[r2SCAN+rVV10 and r2SCAN] SbAs3Se6 (P2_1/m, no. 11): average energy of the polar longitudinal-optic modes = 17 meV
[r2SCAN with spin–orbit coupling] Ca3MgO4 (Cmmm), holes: absolute Seebeck coefficient S(T = 300 K) at doping level N = 1e+18 cm⁻³ = 640 uV/K, absolute Seebeck coefficient S(T = 300 K) at doping level N = 1e+19 cm⁻³ = 443 uV/K, absolute Seebeck coefficient S(T = 300 K) at doping level N = 1e+20 cm⁻³ = 255 uV/K, absolute Seebeck coefficient S(T = 300 K) at doping level N = 1e+21 cm⁻³ = 106 uV/K
[r2SCAN] Y3CuSiSe7 (P6_3, no. 173): largest longitudinal piezoelectric stress constant = 1.57 C m⁻², highest longitudinal piezoelectric charge constant d = 48.7 pC/N, maximum shear piezoelectric coefficient d = 53.3 pC/N, absolute value of the hydrostatic piezoelectric charge coefficient = 13.0 pC/N, maximum g33 over all directions = 199 mV m/N, highest thickness coupling coefficient k_t² = 19.3 %
[r2SCAN+rVV10] ZrSeS (P2_1/m, no. 11), T = 600 K: 50% thermal conductivity accumulation frequency at 100 nm grain size = 60 cm^-1, 90% thermal conductivity accumulation frequency at 100 nm grain size = 131 cm^-1
[r2SCAN] ordered Sn0.5Ge0.5Te (Pm, no. 6), Te 3d core level, reference: NiTe2, in space group 164: binding energy relative to the valence band maximum = 572.93 eV, core-level shift (CLS) = 0.31 eV, initial-state contribution to the core-level shift = -0.10 eV, final-state relaxation component of ΔBE = 0.41 eV
[r2SCAN] Sr3Al3N5 (P-1, no. 2) (remark: without LO-TO splitting): highest optical phonon frequency at Γ = 794 cm^-1
[r2SCAN] BaSi2O5 (C2/c): rms displacement u_rms of Ba along [100] at T = 298 K = 0.100 Å, √⟨u_b²⟩ of Ba at 298 K = 0.107 Å, rms vibrational amplitude of barium in the c direction at 298 K = 0.091 Å, rms displacement u_rms of Si along [100] at T = 298 K = 0.081 Å, √⟨u_b²⟩ of Si at 298 K = 0.084 Å, rms vibrational amplitude of silicon in the c direction at 298 K = 0.082 Å
[r2SCAN with spin–orbit coupling] BaGa2Sb2O7 (R32, no. 155), holes: absolute Seebeck coefficient S(T = 300 K) at doping level N = 1e+18 cm⁻³ = 598 uV/K, absolute Seebeck coefficient S(T = 300 K) at doping level N = 1e+19 cm⁻³ = 402 uV/K, absolute Seebeck coefficient S(T = 300 K) at doping level N = 1e+20 cm⁻³ = 226 uV/K, absolute Seebeck coefficient S(T = 300 K) at doping level N = 1e+21 cm⁻³ = 127 uV/K
[r2SCAN] CaMoN3 (C2/m, no. 12): root-mean-square displacement of Ca along one axis at 298 K = 0.085 Å, root-mean-square displacement of Mo along one axis at 298 K = 0.065 Å, root-mean-square displacement of N along one axis at 298 K = 0.085 Å
[HSE06 with spin–orbit coupling] hexagonal lanthanum(III) oxide (P-3m1, no. 164), holes: absolute Seebeck coefficient S(T = 300 K) at doping level N = 1e+18 cm⁻³ = 769 uV/K, absolute Seebeck coefficient S(T = 300 K) at doping level N = 1e+19 cm⁻³ = 571 uV/K, absolute Seebeck coefficient S(T = 300 K) at doping level N = 1e+20 cm⁻³ = 373 uV/K, absolute Seebeck coefficient S(T = 300 K) at doping level N = 1e+21 cm⁻³ = 180 uV/K
[r2SCAN+U] α-cobalt(II) metavanadate, T = 600 K: lattice thermal conductivity κL = 2.8 W/(m K), lattice thermal conductivity κ_pure of isotopically pure material = 2.8 W/(m K), κL at 100 nm grain size = 2.6 W/(m K), thermal diffusivity due to phonons = 0.84 mm²/s, heat capacity at constant volume (Cv) = 3.36 MJ/(m³ K), mode-heat-capacity-weighted average anharmonic linewidth as a percentage of frequency = 7.4
[r2SCAN] FeTeS (Pmn2_1, no. 31), T = 300 K: lattice thermal conductivity κL = 15 W/(m K), lattice thermal conductivity κ_pure of isotopically pure material = 16 W/(m K), κL at 100 nm grain size = 8.3 W/(m K), thermal diffusivity due to phonons = 6.9 mm²/s, heat capacity at constant volume (Cv) = 2.14 MJ/(m³ K), mode-heat-capacity-weighted average anharmonic linewidth as a percentage of frequency = 0.41
[r2SCAN] Ba3Si6O12N2 (P-3), at 600 K: lattice thermal conductivity κL in the a direction = 2.3 W/(m K), κ_lat (b axis) = 2.3 W/(m K), c-axis lattice thermal conductivity = 1.2 W/(m K)
[r2SCAN] LaGaTeO6 (P-31c): highest phonon frequency ω_max = 739 cm^-1, first moment of the normalized phonon density of states = 370 cm^-1, Debye temperature θD from the average phonon frequency = 711 K, maximum phonon gap width Δω_max = 16 cm^-1, zero-point vibrational energy (ZPVE) = 68.9 meV per atom, specific heat cv at 298 K = 0.389 J g⁻¹ K⁻¹
[r2SCAN] fergusonite lanthanum orthoniobate, O 1s core level, reference: IrO2, in space group 136: binding energy relative to the valence band maximum = 527.66 eV, core-level shift (CLS) = -2.34 eV, initial-state contribution to the core-level shift = -3.66 eV, final-state relaxation component of ΔBE = 1.33 eV
[HSE06] Cd2Zn2TeSe3 (C2): ε_inf = 6.42, RI = 2.53, Δn = 0.026, R (below Eg) = 0.188, electronic dipole polarizability = 32.7 Å³ per formula unit
[HSE06 with spin–orbit coupling] BaY2PdO5 (P4/mbm), holes: absolute Seebeck coefficient S(T = 600 K) at doping level N = 1e+18 cm⁻³ = 812 uV/K, absolute Seebeck coefficient S(T = 600 K) at doping level N = 1e+19 cm⁻³ = 614 uV/K, absolute Seebeck coefficient S(T = 600 K) at doping level N = 1e+20 cm⁻³ = 417 uV/K, absolute Seebeck coefficient S(T = 600 K) at doping level N = 1e+21 cm⁻³ = 227 uV/K
[r2SCAN] half-Heusler lithium zinc nitride (remark: signs depend on the cell's orientation): Pockels coefficient r41 = 5.01 pm/V
[r2SCAN] NiAs-type manganese monoantimonide (P6_3/mmc, no. 194): dominant Raman mode frequency = 113 cm^-1
[r2SCAN] LiAlSi (F-43m): root-mean-square displacement of Li along one axis at 0 K = 0.088 Å, root-mean-square displacement of Al along one axis at 0 K = 0.052 Å, root-mean-square displacement of Si along one axis at 0 K = 0.050 Å
[HSE06 with spin–orbit coupling] Ba3MoO6 (P2_1/c, no. 14), electrons: maximum PF/τ at room temperature = 11 ×10¹⁰ W/(m K² s), maximum PF/τ at 600 K = 28 ×10¹⁰ W/(m K² s), maximum PF/τ at 900 K = 36 ×10¹⁰ W/(m K² s)
[r2SCAN] ordered AgGa0.5Al0.5S2 (I-4, no. 82) (remark: signs depend on the cell's orientation): e14 component of the piezoelectric stress tensor = 0.32 C m⁻², e15 component of the piezoelectric stress tensor = 0.01 C m⁻², e31 component of the piezoelectric stress tensor = 0.01 C m⁻², e36 component of the piezoelectric stress tensor = 0.15 C m⁻²
[r2SCAN] Mg2B24C (P-4n2, no. 118): orientation-averaged linear CTE (1000 K) = 8.1 ×10⁻⁶ K⁻¹, orientation-averaged linear CTE (1300 K) = 8.4 ×10⁻⁶ K⁻¹
[r2SCAN+U] Mg2FeAsO6 (R3, no. 146), T = 300 K: lattice thermal conductivity κL in the a direction = 12 W/(m K), κ_lat (b axis) = 12 W/(m K), c-axis lattice thermal conductivity = 12 W/(m K)